Compound  Space group  Method  Remark  ΔE_mix vs. P42/mnm SiO2 and P42/mnm HfO2 [meV/atom]
HfSiO4  I4_1md  DFT (PBEsol)  doubtful: the cell and its end members may not have kept one structure  160.4
HfSi3O8  Immm  SevenNet-l3i5 (machine-learned potential)  doubtful: the cell and its end members may not have kept one structure  150.2